formula & space group & case & method & result & lab value \\
\hline
PTaO4 & No. 65 & +2% uniaxial strain along [010] & DFT-PBEsol & lowest optical phonon at the zone centre (negative if imaginary) 155.7 cm⁻¹ & - \\
MgSnZn2O4 & No. 6 & - & MACE-MPA-0 (machine-learned potential) & lowest optical phonon at the zone centre (negative if imaginary) 70.28 cm⁻¹ & - \\
In3Ga2P3As2 & R3m & at 4 GPa & SevenNet-0 (machine-learned potential) & lowest optical phonon at the zone centre (negative if imaginary) 32.55 cm⁻¹ & - \\
MoAg & No. 65 & - & DFT-PBEsol & lowest optical phonon at the zone centre (negative if imaginary) 71.71 cm⁻¹ & - \\
Co3Pd4Sn4 & No. 156 & - & SevenNet-0 (machine-learned potential) & lowest optical phonon at the zone centre (negative if imaginary) 28.90 cm⁻¹ & - \\
GaBP2 & No. 160 & -4.5% biaxial strain in the (0001) plane, other dimensions held & DFT-PBEsol & lowest optical phonon at the zone centre (negative if imaginary) 109.9 cm⁻¹ & - \\
ω-titanium & - & -0.8% biaxial strain in the (11-20) plane & GFN1-xTB (tight binding) & lowest optical phonon at the zone centre (negative if imaginary) -41.66 cm⁻¹ & - \\
MgHgSeTe & No. 156 & - & DFT-r2SCAN & lowest optical phonon at the zone centre (negative if imaginary) 26.36 cm⁻¹ & - \\
InGaP2 & P3m1 & - & DFT-PBE & lowest optical phonon at the zone centre (negative if imaginary) 61.45 cm⁻¹ & - \\
1T-palladium ditelluride & - & at 3 GPa & DFT-r2SCAN & lowest optical phonon at the zone centre (negative if imaginary) 74.67 cm⁻¹ & - \\
In3GaSe4 & No. 65 & on the lattice of In3GaTe4 & DFT-PBEsol & lowest optical phonon at the zone centre (negative if imaginary) -68.81 cm⁻¹ & - \\
CuAu-type InGaAs2 & - & - & CHGNet 0.3.0 (machine-learned potential) & lowest optical phonon at the zone centre (negative if imaginary) 48.63 cm⁻¹ & - \\
Bi2RuFeO6 & No. 146 & - & SevenNet-0 (machine-learned potential) & lowest optical phonon at the zone centre (negative if imaginary) 75.70 cm⁻¹ & - \\
cubic boron arsenide & - & +2.25% shear strain between [110] and [001] & DFT-PBEsol & lowest optical phonon at the zone centre (negative if imaginary) 681.2 cm⁻¹; mean electronic relative permittivity 9.891; long-wavelength refractive index (mean over directions) 3.145 & unstrained BAs (zincblende, F-43m): refractive index = 3.29 (298 K) \\
InGaN2 & No. 156 & - & PBEsol+D3(BJ) & lowest optical phonon at the zone centre (negative if imaginary) 96.86 cm⁻¹ & - \\
MgZn2O3 & P-3m1 & - & PBE+D4 & lowest optical phonon at the zone centre (negative if imaginary) 114.0 cm⁻¹; mean electronic relative permittivity 4.508 & - \\
lithium arsenate (Li3AsO4) & No. 139 & - & SevenNet-0 (machine-learned potential) & lowest optical phonon at the zone centre (negative if imaginary) -276.4 cm⁻¹ & - \\
LiAgCl2 & No. 166 & +1.6% uniaxial strain along [1-100] & SevenNet-l3i5 (machine-learned potential) & lowest optical phonon at the zone centre (negative if imaginary) 63.04 cm⁻¹ & - \\
CdHg2Zn3Te6 & No. 8 & - & Stillinger-Weber (force field) & lowest optical phonon at the zone centre (negative if imaginary) 36.69 cm⁻¹ & - \\
In4GaAs2Sb3 & I-4m2 & - & SevenNet-0 (machine-learned potential) & lowest optical phonon at the zone centre (negative if imaginary) 32.19 cm⁻¹ & - \\
anatase hafnium oxide & - & -1% biaxial strain in the (001) plane & vdW-DF & lowest optical phonon at the zone centre (negative if imaginary) 110.4 cm⁻¹ & - \\
MgY2Te4 & No. 187 & +2% biaxial strain in the (0001) plane & DFT-PBE & lowest optical phonon at the zone centre (negative if imaginary) 29.14 cm⁻¹ & - \\
magnesium silicide (Mg2Si) & No. 225 & on the lattice of Mg2Ge & DFT-PBE & lowest optical phonon at the zone centre (negative if imaginary) 246.4 cm⁻¹ & - \\
Ag2CoAl & P4/mmm & - & DFT-r2SCAN & lowest optical phonon at the zone centre (negative if imaginary) 87.35 cm⁻¹ & - \\